Calculated properties

Crystal; System; Functional; Remark; Result
bare Ru(0001); full inhibitor layer of pinacolborane (bound by HBpin → BC6H12O2* + ½ H2), 1.57 nm² cell, 2.5 molecules per nm²; r²SCAN+rVV10; -; diameter of the widest opening 1.5 Å
bare Cu(111); "HfCl4 adsorbed on a full inhibitor layer of 1-hexene (bound by BuCHCH2 → C6H11* + ½ H2; 2.7 per nm²), 1.48 nm² cell"; transition-state theory on optB88-vdW//r²SCAN+rVV10; "not checked against measurements; with estimated vibrations"; "Arrhenius activation energy of molecular desorption (250 °C) 0.63 eV; log10 of the rate constant of molecular desorption in s⁻¹ (150 °C) 9.0; log10 of the rate constant of molecular desorption in s⁻¹ (250 °C) 10.4; log10 of the rate constant of molecular desorption in s⁻¹ (350 °C) 11.4"
OH/NH-covered β-Si3N4(0001), with 6.0 OH nm⁻² and 6.0 NH nm⁻²; reaction N-H* + Ru(C6H6)(chd) → N-Ru(C6H6)(chd·H)* (Ru(C6H6)(chd) = (benzene)(1,3-cyclohexadiene)ruthenium), cell footprint 1.50 nm², gas pressure set to 10 Pa; transition-state theory on ωB97M-V//r²SCAN+rVV10; "r2SCAN+rVV10 missed its lab check on sticking probabilities; a higher saddle may lie on the way; a lower path may exist; a spin crossing wasn't calculated; other bonds change too; the saddle may be that of another motion; the slab has a lower form; with estimated vibrations"; log10 of the rate constant of the reaction from the adsorbed state in s⁻¹ (250 °C) -15.3
amorphous HfO2 with no terminating surface groups; tetrakis(tert-butoxo)hafnium adsorbed, simulation cell cross-section 1.19 nm²; transition-state theory on rev-vdW-DF2//r²SCAN+rVV10; "this method missed its lab check on desorption; crowded by its periodic images; one patch of a glass that a learned potential made"; "Arrhenius activation energy of molecular desorption (250 °C) 2.86 eV; log10 of the rate constant of molecular desorption in s⁻¹ (150 °C) -10.3; log10 of the rate constant of molecular desorption in s⁻¹ (250 °C) -3.7; log10 of the rate constant of molecular desorption in s⁻¹ (350 °C) 0.7; log10 of the rate constant of molecular desorption in s⁻¹ (450 °C) 3.9"
bare (110) face of tungsten; "reaction Hf(MeCp)2Me2 → C14H19Hf* + H* (by C-H scission; Hf(MeCp)2Me2 = dimethylbis(methylcyclopentadienyl)hafnium) at a full inhibitor layer of acetylacetone (enol) (bound by Hacac → C5H7O2* + ½ H2; 2.7 per nm²), less one molecule per cell,, simulation cell cross-section 1.48 nm²"; r²SCAN+rVV10; not checked against measurements; "transition-state energy (relative to the separated reactants) -0.58 eV; activation barrier (from the adsorbed state) 0.97 eV; shift of the transition-state energy by the inhibitor (inhibited less uninhibited surface, each at its best site) 2.01 eV; reaction energy (from the separated reactants to the adsorbed products) -1.74 eV"
Si(100)-(2×1), with one OH and one H on each dimer, and every OH on the same side of the row; methoxo(methyl)bis(methylcyclopentadienyl)hafnium adsorbed, 1.18 nm² cell, gas at 10 Pa; transition-state theory on rev-vdW-DF2//r²SCAN+rVV10; not checked against measurements; log10 of the equilibrium fractional coverage by the intact molecule, ignoring reactions (250 °C) -7.8
bare (100) face of TiN; "reaction Mo(CO)6 → Mo(CO)5* + CO* at a full inhibitor layer of aniline (bound by aniline → C6H6N* + ½ H2; 4.5 per nm²), less one molecule per cell,, simulation cell cross-section 1.78 nm²"; optB88-vdW//r²SCAN+rVV10; not checked against measurements; reaction energy (from the separated reactants to the adsorbed products) 0.13 eV
bare TaN(100) (cubic, distorted); reaction SiMe2(NMe2)2 → SiMe2(NMe2)* + NMe2* (SiMe2(NMe2)2 = bis(dimethylamino)dimethylsilane), simulation cell cross-section 1.54 nm²; RPBE//r²SCAN+rVV10; "r2SCAN+rVV10 missed its lab check on barriers; a structure isn't fully relaxed; its electronic state is in doubt; the ideal slab's distortion is peculiar to this cell"; "activation barrier (from the adsorbed state) 0.04 eV; transition-state energy (relative to the separated reactants) 0.40 eV"
bare (0001) face of cobalt; "reaction Ru(tmm)(CO)3 → Ru(tmm)(CO)2* + CO* (Ru(tmm)(CO)3 = tricarbonyl(trimethylenemethane)ruthenium) at a full inhibitor layer of butylphosphonic acid (bound by BuPO3H2 → PC4H10O3* + ½ H2; 5.4 per nm²), simulation cell cross-section 1.47 nm²"; optB88-vdW//r²SCAN+rVV10; "not checked against measurements; a surface atom is drawn up, over an unknown barrier; from a constrained structure, not a true saddle"; "transition-state energy (relative to the separated reactants) 3.98 eV; activation barrier (from the adsorbed state) 4.43 eV; shift of the transition-state energy by the inhibitor (inhibited less uninhibited surface, each at its best site) 6.20 eV"
a-SiO2 with a surface OH coverage of 4.1 per nm²; "reaction O-H* + MoCl5 → O-MoCl4* + HCl at a full inhibitor layer of benzoic acid (bound by PhCOOH + OH* → C7H5O2* + H2O; 3.4 per nm²), cell footprint 1.45 nm², gas pressure set to 10 Pa"; transition-state theory on HSE06-D3(BJ)//r²SCAN+rVV10; "not checked against measurements; a higher saddle may lie on the way; one patch of a glass that a learned potential made; the slab has a lower form; with estimated vibrations"; log10 of the rate constant of the reaction from the adsorbed state in s⁻¹ (400 °C) -11.8
bare (110) face of molybdenum; "reaction Si(OH)(OtBu)3 → Si(OtBu)3* + OH* (Si(OH)(OtBu)3 = tris(tert-butoxy)(hydroxy)silane) at a full inhibitor layer of (dimethylamino)trimethylsilane (bound by SiMe3(NMe2) → SiC5H14N* + ½ H2; 2.0 per nm²), less one molecule per cell,, simulation cell cross-section 1.54 nm²"; optB88-vdW//r²SCAN+rVV10; not checked against measurements; reaction energy (from the separated reactants to the adsorbed products) -1.31 eV
amorphous Al2O3 with 7.2 OH per nm²; "reaction MoCl5 → MoCl4* + Cl* at a full inhibitor layer of 1,2-ethanedithiol (bound by ethanedithiol + OH* → C2H5S2* + H2O; 2.7 per nm²), 1.11 nm² cell, gas at 10 Pa"; transition-state theory on optB88-vdW//r²SCAN+rVV10; "not checked against measurements; from a constrained structure, not a true saddle; one patch of a glass that a learned potential made; the product can fall back, so it assumes a further step that takes 1 s; the slab has a lower form; with estimated vibrations"; "log10 of the net rate per site in s⁻¹, ignoring competing reactions (250 °C) -10.1; log10 of the net rate per site in s⁻¹, ignoring competing reactions (400 °C) -10.9; log10 of the net rate per site in s⁻¹, ignoring competing reactions (550 °C) -11.4"
clean NiSi(010) (Pnma setting, b the shortest axis); "reaction Hf(NMe2)4 → C8H23HfN4* + H* (by C-H scission; Hf(NMe2)4 = tetrakis(dimethylamido)hafnium) at a full inhibitor layer of aniline (bound by aniline → C6H6N* + H*; 2.7 per nm²), less one molecule per cell,, simulation cell cross-section 1.13 nm²"; optB88-vdW//r²SCAN+rVV10; "not checked against measurements; an unconfirmed saddle; the slab has a lower form"; "transition-state energy (relative to the separated reactants) 0.11 eV; activation barrier (from the adsorbed state) 1.46 eV; shift of the transition-state energy by the inhibitor (inhibited less uninhibited surface, each at its best site) 1.68 eV"